Calculated properties

* La2Ni3/O-terminated diamond(100): r²SCAN interface energy E_int -4.80 J m⁻²
* vanadium monoboride/gallium arsenide (100): r²SCAN interface energy E_int 2.26 J m⁻²